Computed values

compound  system  method  remark  E_B(Zn 2p3/2) (E_vac = 0, calibrated to one experimental line) [eV]
fluorinated wurtzite ZnO(10-10), with 11.9 F per nm²  surface Zn atom (bonded to 3 F and O; 1.4 Å below the surface's top heavy atom; one of 4 alike)  HSE06 ΔSCF on r²SCAN+rVV10 geometries  its lab check passed, but had no case like this; the surface is metastable, as it has a lower form; its calibration, in a metal, may not carry over  1028.99